Computed values

Task: estimate the DFT (PBE) result for GaNiCa$_2$Ge$_2$ in Pnnm, no. 58.
Answer: E$_{form}$ -0.5 eV per atom

Task: estimate the DFT-LDA result for Ga$_2$InAs$_2$Sb in P3m1, no. 156.
Answer: E$_{form}$ -0.2 eV per atom

Q: What does r2SCAN meta-GGA give for FePb$_2$H$_6$ in Fm$\bar{3}$m, no. 225 (remark: doubtful: it includes the strain energy of another functional's geometry)?
A: The E$_{form}$ is 0.2 eV per atom.

Q: What does r2SCAN meta-GGA give for TaOS in Pmn2$_1$, no. 31 (remark: doubtful: it includes the strain energy of another functional's geometry)?
A: The E$_{form}$ is -1.8 eV per atom.

Task: estimate the DFT (PBE) result for Dy2Mn14In3 in R-3.
Answer: E$_{form}$ 0.2 eV per atom

Q: What does DFT (PBEsol) give for EuSe in Fm$\bar{3}$m, no. 225?
A: The E$_{form}$ is -2.1 eV per atom.
Experiment gives EuSe (Fm-3m) a formation enthalpy of -450.4 kJ/mol, or -2.334 eV/atom (298.15 K, derived from mean atomisation enthalpy, Knudsen effusion mass spectrometry).

Q: What does rSCAN give for ZrSiGe2 in P3m1 (remark: doubtful: it includes the strain energy of another functional's geometry)?
A: The E$_{form}$ is 0.3 eV per atom.

Task: estimate the r2SCAN meta-GGA result for rock-salt CdS in Fm$\bar{3}$m, no. 225.
Answer: E$_{form}$ -0.7 eV per atom
Experimentally, CdS (greenockite, P63mc) has a formation enthalpy of -161.9 kJ/mol, or -0.839 eV/atom (298.15 K).